Simulation summary

TbBS3 in Pna2_1
functional: r²SCAN shifted to the HSE06 gap
n∞: 2.48
ion-clamped dielectric constant: 6.14
n at 589 nm: 2.61
optical anisotropy Δn in the long-wavelength limit: 0.078
589 nm birefringence: 0.086
Abbe's number: 14